First-principles data

| Crystal | Space group | System | Method | Energy of substitution [eV] |
|---|---|---|---|---|
| trigonal NiTi3S6 | P-31c, trigonal | Zr incorporated on the Ti sublattice (Zr_Ti) (site 2 of 2), 1 in 12 | SevenNet-l3i5 (machine-learned potential) | -0.20 |
| Mg2RuPt9 | P4/mmm | Ag substituting for Pt (site 3 of 4), 1 in 18 | GGA-PBEsol | 0.58 |